Calculated properties

β-Si₃N₄(0001) terminated with 6.0 NH₂ and 6.0 NH groups per nm², reaction N-SiH2(NEt2)* + NH2 → N-SiH2(NEtCHMe)* + NH3 (hydrogen abstraction by a radical; following N-H* + SiH2(NEt2)2 → N-SiH2(NEt2)* + HNEt2; the grafted Si is bonded to one NH of the surface), 1.50 nm² surface cell by HSE06-D3(BJ)//r2SCAN+rVV10 (remark: not checked against measurements) → energy barrier relative to the adsorbed reactants 0.05 eV, barrier height measured from the separated reactants -0.02 eV, reverse activation energy relative to the adsorbed products 0.95 eV, overall Ea (max. rise from any state to a later state, incl. desorption) 0.16 eV
(110)-oriented silicon with H termination (1 H per surface Si), reaction Si-H* + InMe3 → Si-InMe2* + CH4 (ligand exchange on a hydrogen-ended surface), 1.25 nm² surface cell by RPBE//r2SCAN+rVV10 (remark: not checked against measurements) → energy barrier relative to the adsorbed reactants 1.38 eV, barrier height measured from the separated reactants 1.60 eV, reverse activation energy relative to the adsorbed products 2.23 eV, overall Ea (max. rise from any state to a later state, incl. desorption) 1.60 eV
hydroxylated α-cristobalite SiO₂(101) (single silanols, 4.9 OH/nm²), reaction O-H* + Ti(OtBu)4 → O-Ti(OtBu)3* + tBuOH (first ligand exchange), 1.63 nm² surface cell by rev-vdW-DF2//r2SCAN+rVV10 (remark: r2SCAN+rVV10 missed its lab check on barriers) → energy barrier relative to the adsorbed reactants 0.52 eV, barrier height measured from the separated reactants -0.69 eV, reverse activation energy relative to the adsorbed products 0.11 eV, overall Ea (max. rise from any state to a later state, incl. desorption) 0.52 eV
clean MgO(100) surface, etch step NF3(g) → F (on 1 Mg) + NF2 (on 3 Mg and 1 O), with the surface's O-Mg and Mg-O parted (NF3 breaking its N-F bond), 1.41 nm² supercell by rev-vdW-DF2//r2SCAN+rVV10 (remark: not checked against measurements) → activation barrier relative to the adsorbed reactants 0.85 eV, energy of the transition state with respect to the infinitely separated reactants 0.62 eV, reverse barrier 1.35 eV, overall Ea (max. rise from any state to a later state) 0.85 eV
otherwise unpassivated GaN(101̄0) surface, reaction GeH4(g) + NH2* → NH(GeH3)* + H2(g) (exchange with a surface group; the two bonds swap partners) at a surface Ga atom, H bonded to a neighbouring N, A = 1.32 nm² per cell by RPBE//r2SCAN+rVV10 (remark: not checked against measurements) → Ea from an intermediate 0.95 eV, ETS − E(separated reactants) 0.61 eV, reverse barrier relative to an intermediate state 0.71 eV
Ge(111) with a full layer of H, one on each top Ge atom, etch step (*Ge)SiI3 + I(g) → *Ge• + SiI4(g) (I• breaking the last Si-Ge back bond, from the Si side), surface unit cell of 1.25 nm² by RPBE//r2SCAN+rVV10 (remark: r2SCAN+rVV10 missed its lab check on barriers; a barrierless path may exist; semilocal DFT tends to lower or remove radicals' barriers) → activation barrier relative to the adsorbed state 0.58 eV, overall activation barrier including product desorption (maximum energy increase from any state to a subsequent one) 0.58 eV
Ru(10-10) with 1.1 F per nm² on its terrace, etch step *RuO + *F → RuOF(g) (the Ru is an adatom, and takes F from the terrace), 0.92 nm² cell by r2SCAN+rVV10 (remark: not checked against measurements; its electronic state is in doubt; r2SCAN+rVV10's magnetism here may be an artefact) → Ea 0.34 eV
hydroxylated bixbyite In₂O₃(111) surface with a bridging OH density of 3.4 nm⁻², reaction O-InMe2* + O3 → O-InMe(CH2-OOOH)* (oxidant's insertion; following O-H* + InMe3 → O-InMe2* + CH4; the grafted In is bonded to one O and one OH of the surface), surface cell area 1.78 nm² by r2SCAN+rVV10 (remark: not checked against measurements; a higher saddle may lie on the way; a lower path may exist; one determinant describes ozone poorly) → activation barrier relative to the adsorbed state 0.91 eV, ETS − E(separated reactants) 0.05 eV, reverse barrier 2.46 eV, energetic span of the reaction path (largest rise from any state to a later one) 0.91 eV
chlorinated α-Al2O3(0001), with 5.1 terminal Cl and 5.1 bridging OH per nm², reaction O-H* + Si2Cl6 → O-Si(SiCl3)Cl2* + HCl (first ligand exchange; SiCl3 = trichlorosilyl), 1.37 nm² cell by HSE06-D3(BJ)//r2SCAN+rVV10 (remark: r2SCAN+rVV10 missed its lab check on barriers) → ΔE‡, largest minimum-to-saddle rise 2.94 eV, barrier height measured from the separated reactants 2.51 eV, Ea,rev, largest minimum-to-saddle rise 0.76 eV, overall Ea (max. rise from any state to a later state, incl. desorption) 2.94 eV
AlN(101̄0) fully covered by NH₂ on the top Al sites and H on the top N sites, one per site, reaction N-H* + N-Ga(NH2)2* → (N)2Ga(NH2)* + NH3 (condensation; following N-H* + GaMe3 → N-GaMe2* + CH4 and then N-GaMe2* + NH3 → N-GaMe(NH2)* + CH4 and then N-GaMe(NH2)* + NH3 → N-Ga(NH2)2* + CH4; the grafted Ga is bonded to one N and one NH2 of the surface), surface cell area 0.93 nm² by r2SCAN+rVV10 (remark: not checked against measurements) → Ea 0.84 eV, reverse activation energy from the adsorbed products 0.39 eV, effective energy barrier including the desorption step (largest climb from any state to any later state) 1.98 eV
MgF₂(110) surface, ligand transfer F* + HBr → Br* + HF, which hands Br to a top Mg atom (originally bonded to 5 F), surface unit cell of 1.58 nm² by rev-vdW-DF2//r2SCAN+rVV10 (remark: r2SCAN+rVV10 missed its lab check on barriers; no saddle was found; the ligand ends on another atom) → activation barrier relative to the adsorbed state 1.20 eV
clean InAs(110), reaction H2Se(g) → SeH* + H* (dissociative adsorption; SeH goes to the In atom and H to the As atom) at two bonded surface atoms (bare In and bare As), 1.57 nm² cell by rev-vdW-DF2//r2SCAN+rVV10 (remark: r2SCAN+rVV10 missed its lab check on barriers) → activation barrier relative to the adsorbed state 0.76 eV, ETS − E(separated reactants) 0.03 eV, reverse barrier 0.94 eV
TiO₂(110) (rutile, chlorinated, terminal Cl: 2.6 nm⁻², bridging Cl: 2.6 nm⁻²), etch step *TiCl2 + HF(g) → *TiCl2-F + H (on 1 O), where F is shared with Ti (HF splitting its H-F bond), initial bond lengths of one Ti at the site: Ti–O 1.83, 1.84, 1.96, 2.01 Å and Ti–Cl 2.47, 2.50 Å, 1.15 nm² cell by r2SCAN+rVV10 (remark: not checked against measurements; a higher saddle may lie on the way; includes the strain of a crowded layer; sensitive to the slab's thickness; the saddle covers only a later part of the step) → activation barrier relative to the adsorbed state 1.29 eV, ETS − E_separated reactants 0.30 eV